crystal, functional, defect formation energy relative to the atom in c-Si and an equally charged host [eV], energy after the jump minus energy before [eV]
"O hopping along Si⁰-Si²⁺-NH(for O) at a Si(001)/SiO2 interface, model B (entry 10: Si-Si 2.33 Å, Si-O-Si 137°) with charge +1", PET-MAD (a learned potential), -0.943, 4.13